Si(100)-2×1 slab with the dangling bond of every dimer atom saturated by one H, reaction Si-H* + ZrCl4 → Si-Cl* + ZrHCl3 (ligand's swap with surface hydrogen), 1.18 nm² cell by r2SCAN+rVV10 -> change in outward dipole moment per cell from the initial surface to the transition state -0.38 e Å, Hirshfeld partial charge of the reacting Si at the TS 0.08 e, Hirshfeld partial charge of the reacting H at the TS -0.17 e, Hirshfeld partial charge of the reacting Zr at the TS 0.81 e, Hirshfeld partial charge of the reacting Cl at the TS -0.06 e, difference in surface-normal dipole per cell, reacted surface without any gaseous product minus the step's starting surface (positive towards the vacuum) -0.13 e Å